Formula & Case & Functional & Calculated smallest direct gap [eV] & lab value \\
\hline
cooperite (platinum(II) sulfide) & +0.5% biaxial strain in the (100) plane & DFT (PBE) & 0.403 & PtS (tetragonal, B17, P42/mmc): band gap = 0.64 eV (polycrystal, thermal gap, p-type) \\